Simulation summary

Compound & Space group & Case & Functional & Result \\
\hline
Y₂O₅C & Cmcm & calculated at 300 K & r2SCAN & lattice thermal conductivity 3.9 W m⁻¹ K⁻¹; monoisotopic lattice thermal conductivity 3.9 W m⁻¹ K⁻¹; lattice contribution to the thermal conductivity with 100 nm grains 2.9 W m⁻¹ K⁻¹; lattice contribution to the thermal diffusivity 1.6 mm²/s; heat capacity at constant volume (C_v) 2.37 MJ/(m³ K); heat-capacity-weighted mean anharmonic linewidth relative to frequency (%) 5.2 \\
MgY₂Te₄ & C2/m & calculated at 300 K & r²SCAN+rVV10 & κ_L along a 1.9 W m⁻¹ K⁻¹; lattice thermal conductivity along the b axis 2.9 W m⁻¹ K⁻¹; lattice thermal conductivity κ_l in the c direction 2.2 W m⁻¹ K⁻¹ \\
Cr₂MnSe₄ & C2/m & calculated at 600 K & r2SCAN & κ_L along a 1.4 W m⁻¹ K⁻¹; lattice thermal conductivity along the b axis 2.9 W m⁻¹ K⁻¹; lattice thermal conductivity κ_l in the c direction 2.1 W m⁻¹ K⁻¹ \\
benitoite-type TiBaSi₃O₉ & - & calculated at 300 K & r2SCAN & lattice thermal conductivity 3.1 W m⁻¹ K⁻¹; monoisotopic lattice thermal conductivity 3.1 W m⁻¹ K⁻¹; lattice contribution to the thermal conductivity with 100 nm grains 2.6 W m⁻¹ K⁻¹; lattice contribution to the thermal diffusivity 1.5 mm²/s; heat capacity at constant volume (C_v) 2.03 MJ/(m³ K); heat-capacity-weighted mean anharmonic linewidth relative to frequency (%) 2.0 \\